DFT results

According to r2SCAN, orthorhombic Ge1 Mn5 Si2 (Amm2, no. 38) has a ρ$_{calc}$ of 6.41 g cm⁻³, a formation energy ΔE$_{cp}$ relative to the most competing phases of 9 meV per atom, a cohesive energy of 3.98 eV atom⁻¹ and a DOS at the Fermi level of 0.33 per eV per atom.
According to r2SCAN, trigonal ZnTiN$_2$ (zinc titanium nitride) (P3m1, no. 156) has a ρ$_{calc}$ of 5.54 g cm⁻³, a formation energy ΔE$_{cp}$ relative to the most competing phases of 44 meV per atom and a cohesive energy of 4.95 eV atom⁻¹.
According to r2SCAN, MnGe (P213) has a ρ$_{calc}$ of 7.38 g cm⁻³, a formation energy ΔE$_{cp}$ relative to the most competing phases of 88 meV per atom, a cohesive energy of 3.62 eV atom⁻¹ and a DOS at the Fermi level of 0.42 per eV per atom.
According to rev-vdW-DF2, tetragonal Ge1 Te1 Zr1 (P4/nmm, no. 129) has a ρ$_{calc}$ of 7.44 g cm⁻³, a formation energy ΔE$_{cp}$ relative to the most competing phases of -64 meV per atom and a DOS at the Fermi level of 0.21 per eV per atom. As measured, Ge1 Te1 Zr1 (P4/nmm) has a density of 7.66 g/cm³ (tetragonal, X-ray density).
According to r2SCAN, Sc3Co2ZnIn3 (P-6) has a ρ$_{calc}$ of 6.70 g cm⁻³, a formation energy ΔE$_{cp}$ relative to the most competing phases of 37 meV per atom, a cohesive energy of 3.73 eV atom⁻¹ and a DOS at the Fermi level of 0.73 per eV per atom.
At the r²SCAN+rVV10 level, Hg2CdSeS2 (Imm2) shows a ρ$_{calc}$ of 6.86 g cm⁻³, a formation energy ΔE$_{cp}$ relative to the most competing phases of 43 meV per atom and a cohesive energy of 2.33 eV atom⁻¹.
At the r2SCAN level, monoclinic Cs1 Hg1 Tl1 (C2/m, no. 12) shows a ρ$_{calc}$ of 7.32 g cm⁻³, a formation energy ΔE$_{cp}$ relative to the most competing phases of 27 meV per atom, a cohesive energy of 1.28 eV atom⁻¹ and a DOS at the Fermi level of 0.55 per eV per atom.
According to r2SCAN, hexagonal Hf4 N3 Si1 (P6$_3$/mmc, no. 194) has a ρ$_{calc}$ of 12.35 g cm⁻³, a formation energy ΔE$_{cp}$ relative to the most competing phases of 126 meV per atom, a cohesive energy of 7.09 eV atom⁻¹ and a DOS at the Fermi level of 0.35 per eV per atom.
At the r2SCAN level, pyrope garnet Mg$_3$Al$_2$Si$_3$O$_{12}$ shows a ρ$_{calc}$ of 3.57 g cm⁻³, a formation energy ΔE$_{cp}$ relative to the most competing phases of 17 meV per atom and a cohesive energy of 6.13 eV atom⁻¹. Experimentally, Mg3Al2Si3O12 (Ia-3d) has a density of 3.582 g/cm³ (pyrope, single crystal, at 1 atm).
At the r2SCAN level, rhombohedral Ga3 Ge1 Ni4 (R3, no. 146) shows a ρ$_{calc}$ of 8.73 g cm⁻³, a formation energy ΔE$_{cp}$ relative to the most competing phases of 12 meV per atom, a cohesive energy of 4.23 eV atom⁻¹ and a DOS at the Fermi level of 0.24 per eV per atom.
According to r2SCAN, orthorhombic Cu3 S3 Sb1 (P2$_1$2$_1$2$_1$, no. 19) has a ρ$_{calc}$ of 5.06 g cm⁻³, a formation energy ΔE$_{cp}$ relative to the most competing phases of 39 meV per atom and a cohesive energy of 3.57 eV atom⁻¹. In experiments on Cu3 S3 Sb1 (skinnerite, P21/c), the density is 5.1 g/cm³ (calculated from X-ray cell).
At the r²SCAN+rVV10 level, triclinic Cd2 Na13 (P$\bar{1}$, no. 2) shows a ρ$_{calc}$ of 1.76 g cm⁻³, a formation energy ΔE$_{cp}$ relative to the most competing phases of 29 meV per atom, a cohesive energy of 1.15 eV atom⁻¹ and a DOS at the Fermi level of 0.43 per eV per atom.
According to r²SCAN+U, Sr3Fe2MoO9 (C2/m) has a ρ$_{calc}$ of 5.56 g cm⁻³ and a formation energy ΔE$_{cp}$ relative to the most competing phases of 1 meV per atom.
At the r²SCAN+rVV10 level, monoclinic Cl5 In2 Sc1 (C2/c, no. 15) shows a ρ$_{calc}$ of 3.53 g cm⁻³, a formation energy ΔE$_{cp}$ relative to the most competing phases of 1 meV per atom and a cohesive energy of 3.75 eV atom⁻¹.
At the r²SCAN+rVV10 level, InSe2 (C2/m) shows a ρ$_{calc}$ of 5.78 g cm⁻³, a formation energy ΔE$_{cp}$ relative to the most competing phases of 49 meV per atom and a cohesive energy of 3.20 eV atom⁻¹.
At the r2SCAN level, orthorhombic C3 Hf2 Nb1 (Immm, no. 71) shows a ρ$_{calc}$ of 11.18 g cm⁻³, a formation energy ΔE$_{cp}$ relative to the most competing phases of 2 meV per atom, a cohesive energy of 7.95 eV atom⁻¹ and a DOS at the Fermi level of 0.25 per eV per atom.
At the r2SCAN level, melilite-type Y$_2$Be$_2$GeO$_7$ shows a ρ$_{calc}$ of 4.83 g cm⁻³, a formation energy ΔE$_{cp}$ relative to the most competing phases of -20 meV per atom and a cohesive energy of 6.43 eV atom⁻¹.
According to r2SCAN, monoclinic As1 Co1 Hf2 (P2$_1$/m, no. 11) has a ρ$_{calc}$ of 11.91 g cm⁻³, a formation energy ΔE$_{cp}$ relative to the most competing phases of 23 meV per atom, a cohesive energy of 5.84 eV atom⁻¹ and a DOS at the Fermi level of 0.51 per eV per atom.
At the r2SCAN level, TaAs (I41md) shows a ρ$_{calc}$ of 12.25 g cm⁻³, a formation energy ΔE$_{cp}$ relative to the most competing phases of -54 meV per atom, a cohesive energy of 6.05 eV atom⁻¹ and a DOS at the Fermi level of 0.05 per eV per atom.
According to r²SCAN+rVV10, trigonal Ag1 F6 Hg2 Sb1 (P$\bar{3}$1m, no. 162) has a ρ$_{calc}$ of 7.91 g cm⁻³, a formation energy ΔE$_{cp}$ relative to the most competing phases of 16 meV per atom, a cohesive energy of 3.06 eV atom⁻¹ and a DOS at the Fermi level of 0.08 per eV per atom.
At the r2SCAN level, Re17Fe12 (I-43m) shows a ρ$_{calc}$ of 16.42 g cm⁻³, a formation energy ΔE$_{cp}$ relative to the most competing phases of 79 meV per atom, a cohesive energy of 6.27 eV atom⁻¹ and a DOS at the Fermi level of 0.62 per eV per atom.
At the r2SCAN level, monoclinic Cr2 Po4 Ti1 (C2/m, no. 12) shows a ρ$_{calc}$ of 8.40 g cm⁻³, a cohesive energy of 3.22 eV atom⁻¹ and a DOS at the Fermi level of 0.28 per eV per atom.
According to r²SCAN+rVV10, InSb2Se (C2/m) has a ρ$_{calc}$ of 5.81 g cm⁻³, a formation energy ΔE$_{cp}$ relative to the most competing phases of 63 meV per atom and a cohesive energy of 3.00 eV atom⁻¹.
According to r2SCAN, Zr4GaP (P4/mcc) has a ρ$_{calc}$ of 6.66 g cm⁻³, a formation energy ΔE$_{cp}$ relative to the most competing phases of 26 meV per atom, a cohesive energy of 5.70 eV atom⁻¹ and a DOS at the Fermi level of 0.54 per eV per atom.
At the r2SCAN level, Ca3InN3 (P63/m) shows a ρ$_{calc}$ of 3.82 g cm⁻³, a formation energy ΔE$_{cp}$ relative to the most competing phases of 76 meV per atom and a cohesive energy of 4.02 eV atom⁻¹.
According to PBEsol, orthorhombic Ni1 Si2 Sm3 (Pnma, no. 62) has a ρ$_{calc}$ of 7.05 g cm⁻³, a formation energy ΔE$_{cp}$ relative to the most competing phases of -15 meV per atom and a DOS at the Fermi level of 0.90 per eV per atom.
At the r²SCAN+rVV10 level, tetragonal Ba2 S3 (I4$_1$md, no. 109) shows a ρ$_{calc}$ of 4.33 g cm⁻³, a formation energy ΔE$_{cp}$ relative to the most competing phases of 40 meV per atom and a cohesive energy of 4.68 eV atom⁻¹. In experiments on it, the density is 4.13 g/cm³ (single crystal, X-ray density, X-ray diffraction).
According to r²SCAN+rVV10, Hf3N4 (Pnma) has a ρ$_{calc}$ of 11.70 g cm⁻³ and a cohesive energy of 7.55 eV atom⁻¹. As measured, Hf3N4 (cubic (c-Hf3N4), I-43d) has a density of 13.06 g/cm³.
According to r²SCAN+rVV10, hexagonal Na1 Ni3 S3 (P6$_3$/m, no. 176) has a ρ$_{calc}$ of 4.43 g cm⁻³, a formation energy ΔE$_{cp}$ relative to the most competing phases of 19 meV per atom, a cohesive energy of 4.21 eV atom⁻¹ and a DOS at the Fermi level of 0.09 per eV per atom.
According to r2SCAN, η-Zr$_4$Pd$_2$O has a ρ$_{calc}$ of 8.07 g cm⁻³, a formation energy ΔE$_{cp}$ relative to the most competing phases of 3 meV per atom, a cohesive energy of 6.07 eV atom⁻¹ and a DOS at the Fermi level of 0.87 per eV per atom.
According to r2SCAN, Ta7Fe6 (R-3m) has a ρ$_{calc}$ of 13.80 g cm⁻³, a formation energy ΔE$_{cp}$ relative to the most competing phases of -6 meV per atom, a cohesive energy of 6.53 eV atom⁻¹ and a DOS at the Fermi level of 0.72 per eV per atom.
At the r2SCAN level, orthorhombic Ge3 Te4 (Cmmm, no. 65) shows a ρ$_{calc}$ of 6.18 g cm⁻³, a formation energy ΔE$_{cp}$ relative to the most competing phases of 98 meV per atom, a cohesive energy of 2.92 eV atom⁻¹ and a DOS at the Fermi level of 0.47 per eV per atom.